PBEsol on r2SCAN geometries predicts that vacancy-mediated migration of manganese in Nb2N [P-31m, no. 162] (occupying the Nb lattice site, associated with a missing Nb atom) has a μ(Mn) at the transition state of 1.02 μ_B.